DFT results

Calculations on AgCuCoSn [Pmmm] with PBEsol yield a density of states within about 0.2 eV of the Fermi level of 0.642 states/eV per atom and a mean Fermi velocity of 3.682 10⁵ m/s.

Calculations on BaMg<sub>2</sub>Si<sub>2</sub>O<sub>7</sub> [No. 15] (-2% strain applied along the [100] axis) with GW (G0W0 from r2SCAN) yield a theoretical band gap of 7.4 eV.

Calculations on Pd2Co3Ni2 [R3m] with PBEsol+DMFT yield a largest lasting moment of a d shell in the paramagnet of 1.494 μB, a largest instantaneous moment of a d shell of 1.849 μB and a mass enhancement of the quasiparticles of 3.936.

With HSE06, we obtain for tantalum manganese phosphide (TaMn<sub>2</sub>P<sub>2</sub>) [No. 139] a theoretical band gap of 0.0 eV.

With r²SCAN, we obtain for triclinic bismuth niobate ((010)-plane biaxial strain: -1%) (remark: doubtful) a mean electron mass of 1.03 electron masses.

Calculations on intermetallic CaLaAuGa [No. 215] with r²SCAN yield a density of 7.209 g/cm³, a mean distance to the nearest neighbour of 3.204 Å and a lattice constant a of 7.433 Å.

With EAM (force field), we obtain for intermetallic Fe<sub>2</sub>Pt<sub>7</sub> [No. 189] a volume of 14 Å³ per atom.

Calculations on intermetallic TiTaMoCo [No. 216] with TM yield an energy of formation of -0.2 eV per atom.